InGaZnO4 [P2/m], Ga on Zn's site next to a vacancy of In, Ga and Zn ordered in rows, charge -1, spin 1/2, on the In site with 6 O at a mean 2.19 Å, about Cs symmetry, nucleus: In with 6 O at 2.10 to 2.27 Å, 2.22 Å from the atom with the most spin, mean of 2 alike
functional: r2SCAN on HSE06 geometries
remark: the isotropic part lacks core polarization
Fermi contact hyperfine parameter a of ¹¹⁵In: -80.8 MHz
¹¹⁵In anisotropic HF coupling A_aniso (A∥ = A_iso + 2A_aniso): -2.42 MHz